Simulation summary

TiNbSb (space group I4/mmm); vdW-DF3-opt1 (remark: doubtful: it includes the strain energy of another functional's geometry); energy relative to the I4mm phase -67.59 meV/atom